wurtzite GaN (space group P63mc), Li on Ga's site next to Mn on Ga's site, charge 0, Cs symmetry, local vibrational mode: the 2nd highest of 7, mostly of atoms other than the defect's Li by r²SCAN (remark: may lie within the host's longitudinal optical band) → share of the mode's kinetic energy (on an N 1.99 Å from the defect's Li, the higher in share of 2 such) 0.38, share of the mode's kinetic energy (on an N 1.99 Å from the defect's Li, the lower in share of 2 such) 0.20, share of the mode's kinetic energy (on an N 2.00 Å from the defect's Li) 0.04, share of the mode's kinetic energy (on a nearby N) 0.04, share of the mode's kinetic energy (on an N 2.21 Å from the defect's Li) 0.02